Simulation summary

Calculations on Sn2Ba3Sb4 in C2/m with r²SCAN+rVV10 yield an average Bader charge of Ba of 1.29 e, an average Bader charge of Sn of 0.15 e and an average Bader charge of Sb of -1.05 e. With r²SCAN+rVV10, we obtain for CaI2·2H2O in C2/m an average Bader charge of Ca of 1.59 e, an average Bader charge of O of -1.26 e, an average Bader charge of H of 0.60 e and an average Bader charge of I of -0.74 e. With DFT-r2SCAN, we obtain for MoTa3 in Pmma an average Bader charge of Ta of 0.21 e and an average Bader charge of Mo of -0.62 e. With r²SCAN+U, we obtain for CaV4O4(PO4)4 in P-1 an average Bader charge of Ca of 1.58 e, an average Bader charge of V of 2.36 e, an average Bader charge of P of 3.89 e and an average Bader charge of O of -1.33 e. Calculations on Al9Ag2La3 in Immm with DFT-r2SCAN yield an average Bader charge of La of 1.28 e, an average Bader charge of Ag of -1.42 e and an average Bader charge of Al of -0.11 e. Calculations on PtNiFeV in I-4m2 with DFT-r2SCAN yield an average Bader charge of V of 1.16 e, an average Bader charge of Fe of 0.32 e, an average Bader charge of Ni of -0.21 e and an average Bader charge of Pt of -1.26 e. Calculations on Sn2MnY6 in P-62m with DFT-r2SCAN yield an average Bader charge of Y of 1.28 e, an average Bader charge of Mn of -2.89 e and an average Bader charge of Sn of -2.39 e. With DFT-r2SCAN, we obtain for KCa2(HPO4)(H2PO4)3·2H2O in P1 an average Bader charge of K of 0.90 e, an average Bader charge of Ca of 1.69 e, an average Bader charge of H of 0.65 e, an average Bader charge of P of 3.87 e and an average Bader charge of O of -1.50 e. With r²SCAN+rVV10, we obtain for RuOBrCl in Imm2 an average Bader charge of Ru of 1.51 e, an average Bader charge of O of -0.85 e, an average Bader charge of Br of -0.24 e and an average Bader charge of Cl of -0.42 e. With r²SCAN+rVV10, we obtain for La6SbTe3S2 in C2/m an average Bader charge of La of 1.52 e, an average Bader charge of Sb of -1.76 e, an average Bader charge of Te of -1.38 e and an average Bader charge of S of -1.62 e. With DFT-r2SCAN, we obtain for CeLaS2F2 in P4mm an average Bader charge of La of 2.10 e, an average Bader charge of Ce of 2.07 e, an average Bader charge of S of -1.25 e and an average Bader charge of F of -0.83 e. Calculations on Na2BaSnTe4 in I-42m with r²SCAN+rVV10 yield an average Bader charge of Na of 0.85 e, an average Bader charge of Ba of 1.40 e, an average Bader charge of Sn of 0.77 e and an average Bader charge of Te of -0.97 e. Calculations on OsCl4 (osmium tetrachloride) in Cmmm with r²SCAN+rVV10 yield an average Bader charge of Os of 1.48 e and an average Bader charge of Cl of -0.37 e. With r²SCAN+rVV10, we obtain for Bi4Mg2Sr3Li2 in P-3m1 an average Bader charge of Li of 0.85 e, an average Bader charge of Sr of 1.39 e, an average Bader charge of Mg of 1.52 e and an average Bader charge of Bi of -2.23 e. With r²SCAN+U, we obtain for KMnPO4 in P-1 an average Bader charge of K of 0.88 e, an average Bader charge of Mn of 1.54 e, an average Bader charge of P of 3.86 e and an average Bader charge of O of -1.57 e. With r²SCAN+rVV10, we obtain for KTl2AsCl6 in R-3 an average Bader charge of K of 0.85 e, an average Bader charge of Tl of 0.77 e, an average Bader charge of As of 1.38 e and an average Bader charge of Cl of -0.63 e. With DFT-r2SCAN, we obtain for Au2Pd5Mg in Pbam an average Bader charge of Mg of 1.63 e, an average Bader charge of Pd of -0.16 e and an average Bader charge of Au of -0.41 e. With r²SCAN+rVV10, we obtain for Rb3Cl2F in Immm an average Bader charge of Rb of 0.86 e, an average Bader charge of Cl of -0.84 e and an average Bader charge of F of -0.89 e. With r²SCAN+U, we obtain for VCu2Ra2F12 in P-1 an average Bader charge of Ra of 1.81 e, an average Bader charge of Cu of 1.43 e, an average Bader charge of V of 2.45 e and an average Bader charge of F of -0.74 e. With DFT-r2SCAN, we obtain for ordered Rb0.5Li0.5NpS2 in Cmcm an average Bader charge of Rb of 0.82 e, an average Bader charge of Li of 0.87 e, an average Bader charge of Np of 1.88 e and an average Bader charge of S of -1.36 e. Calculations on PdNaCsSb2 in Cmcm with r²SCAN+rVV10 yield an average Bader charge of Cs of 0.69 e, an average Bader charge of Na of 0.83 e, an average Bader charge of Pd of -0.56 e and an average Bader charge of Sb of -0.48 e. Calculations on Ca5Sb4 in Cmce with r²SCAN+rVV10 yield an average Bader charge of Ca of 1.39 e and an average Bader charge of Sb of -1.74 e. With r²SCAN+rVV10, we obtain for InRb5S4 in P21/m an average Bader charge of Rb of 0.79 e, an average Bader charge of In of 1.27 e and an average Bader charge of S of -1.30 e. With DFT-r2SCAN, we obtain for Gd2(C2O4)(HPO3)2·4H2O in P-1 an average Bader charge of Gd of 2.31 e, an average Bader charge of H of 0.39 e, an average Bader charge of C of 1.76 e, an average Bader charge of P of 3.67 e and an average Bader charge of O of -1.38 e.